{"compound": "reaction CuI* → Cu* + I* on Al-terminated θ-CuAl2(001) precovered with 10.9 Al per nm²", "system": "1.46 nm² cell", "method": "harmonic transition-state theory on r²SCAN+rVV10//rev-vdW-DF2", "remark": "the same calculation in rev-vdW-DF2 missed its lab check on clean surfaces' barriers; an adsorbed state may be short-lived; it may split as it lands; the saddle has no imaginary mode on a rigid slab", "log10 of the forward rate constant in s⁻¹ at 200 °C": 11.2, "log10 of the forward rate constant in s⁻¹ at 300 °C": 11.4, "log10 of the forward rate constant in s⁻¹ at 400 °C": 11.6}